Simulation summary

Within r²SCAN+rVV10, MgN2I2 (space group C2/m) is found to have a mean Bader basin volume (Mg) of 6.5 Å³, a mean Bader basin volume (N) of 19.7 Å³ and a mean Bader basin volume (I) of 48.9 Å³.
huntite-type thulium aluminum borate was studied in DFT (r2SCAN), where its mean Bader basin volume (Tm) equals 12.4 Å³, its mean Bader basin volume (Al) equals 3.2 Å³, its mean Bader basin volume (B) equals 1.4 Å³ and its mean Bader basin volume (O) equals 12.5 Å³.
Tl2RaS2 (space group R-3m) was studied in r²SCAN+rVV10, where its mean Bader basin volume (Tl) equals 31.7 Å³, its mean Bader basin volume (Ra) equals 30.9 Å³ and its mean Bader basin volume (S) equals 32.8 Å³.
Zr3B4 (space group Immm) was studied in DFT (r2SCAN), where its mean Bader basin volume (Zr) equals 13.7 Å³ and its mean Bader basin volume (B) equals 11.0 Å³.
Cs3ZrOF5 (space group I4mm) was studied in DFT (r2SCAN), where its mean Bader basin volume (Cs) equals 37.3 Å³, its mean Bader basin volume (Zr) equals 10.2 Å³, its mean Bader basin volume (O) equals 21.3 Å³ and its mean Bader basin volume (F) equals 17.6 Å³.
Within r²SCAN+rVV10, C12H16NiO2S8 (space group P-1) is found to have a mean Bader basin volume (Ni) of 14.3 Å³, a mean Bader basin volume (H) of 6.5 Å³, a mean Bader basin volume (C) of 8.7 Å³, a mean Bader basin volume (O) of 12.0 Å³ and a mean Bader basin volume (S) of 25.8 Å³.
K2CaCu2Cl6 (space group C2/m) was studied in r²SCAN+rVV10, where its mean Bader basin volume (K) equals 22.5 Å³, its mean Bader basin volume (Ca) equals 12.9 Å³, its mean Bader basin volume (Cu) equals 15.7 Å³ and its mean Bader basin volume (Cl) equals 32.7 Å³.
Ca2Zn3Al5 (space group P-4m2) was studied in DFT (r2SCAN), where its mean Bader basin volume (Ca) equals 14.5 Å³, its mean Bader basin volume (Zn) equals 22.7 Å³ and its mean Bader basin volume (Al) equals 19.8 Å³.